First-principles data

Calculations on neutral $\mathrm{V_{Zn}}$ (site 3 of 6) in CdZn$_3$S$_3$Te (P3m1, No. 156) (pure-element reservoirs, 48-atom supercell) with MACE-MPA-0 (machine-learned potential) yield an energy of formation of 3.45 eV. With DFT (PBEsol), we obtain for the (101) surface of MnCo5 (P4/mmm) (7.1 Å film) (remark: doubtful) a magnetization M of 1.35 μB per atom. With PET-OMAD-S (machine-learned potential), we obtain for $\mathrm{As_{Nb}}$ (12-fold site) in Nb$_5$Se$_4$ (I4/m, No. 87) (substitution level 1/15) a substitution energy of 0.75 eV. With DFT (PBEsol), we obtain for neutral $\mathrm{C_{N}}$ (site 1 of 3) in ZrNb$_3$CN$_3$ (P3m1, No. 156) (32-site supercell) an electronic DOS in a window of about ±0.4 eV centered on the Fermi energy of 0.380 states/eV per atom.